Calculated properties

r2SCAN+rVV10 run on C₆H₄N₃NaO₃S in P2₁/c, no. 14 finished: formation energy = -0.3 eV/atom